At the r²SCAN+U level, YMnAlO5 (space group Pbam) (600 K) shows a median mean free path of heat-carrying phonons of 30 nm, a median group velocity of heat-carrying phonons of 4.3 km s⁻¹ and a median τ of heat-carrying phonons of 5.9 ps.